Simulation summary

Crystal; System; Method; H-N bond distance (bond that forms during the reaction) [Å]; H-N Mayer bond order (bond formed by the reaction)
the product complex of the gas-phase silylation Ti(N(CH3)2)2Cl2 + SiH4 → Ti(N(CH3)2)(SiH3)Cl2 + HN(CH3)2; singlet; ωB97X-D3(BJ); 1.02; 0.94